With r²SCAN, we obtain for Ag2InAlO4 (P3) a density of 6.79 g/cm³, an energy above competing phases of 41 meV/atom, a cohesive energy of 4.56 eV/atom and a states at Fermi level of 0.07 per eV per atom.

With PBEsol+DMFT at 600 K with a fixed double counting, paramagnetic, we obtain for Fe3Ni2N (No. 12) (double counting: fixed, bands: pbesol, kelvin: 600) a paramagnet's gap by DMFT of 0.0 eV, a paramagnet's largest lasting local moment along one axis by DMFT of 2.16 μB and a largest instantaneous local moment along one axis by DMFT of 2.57 μB.

With r²SCAN, we obtain for NaBa2IrO6 (No. 225) a computed band gap of 0.00 eV.

Calculations on NiO2 (No. 166) with r2SCAN+U yield a density of 4.89 g/cm³.

Calculations on NiPd (No. 166) with r²SCAN yield a net magnetic moment of 0.58 μB per atom.

Calculations on Ru2IrO7 (No. 14) with r2SCAN+rVV10 yield a density of 7.67 g/cm³, an energy above competing phases of 27 meV/atom, a cohesive energy of 5.12 eV/atom and a states at Fermi level of 0.47 per eV per atom.

Calculations on Ge5C2F2 (P-1) with r2SCAN+rVV10 yield a density of 4.45 g/cm³, an energy above competing phases of 74 meV/atom, a cohesive energy of 4.83 eV/atom and a states at Fermi level of 0.01 per eV per atom.

Calculations on ThCr2Si2-type LaNi2As2 with r²SCAN yield a shear modulus of 41 GPa.

With r2SCAN+rVV10, we obtain for TlNdTe2(0001) surface (No. 166) (another cut) (remark: may be polar) a surface energy of 0.69 J/m².

Calculations on Ag2HfGeO5 (P21/c) with r²SCAN yield a formation energy of -1.90 eV per atom.

Calculations on SrMo2O4 (No. 11) with r²SCAN yield a volume of 14.3 Å³ per atom.

Calculations on Zn3Sn3P4 (No. 160) with r2SCAN+rVV10 yield a formation energy of -0.10 eV per atom.